Computed values

Ru diffusion along the coincidence interface of Cu(111) with Ti(0001), matched at 4:3 surface cells, rotated by 30°, Ti strained by -0.6% and -0.6% by r2SCAN (remark: this method missed its lab check; an idealized interface; metastable, as the host can rebuild around the defect; the defect probably lies lower away from the interface) -> excess energy of interstitial or interstitialcy Ru over the most favorable Ru state there 1.47 eV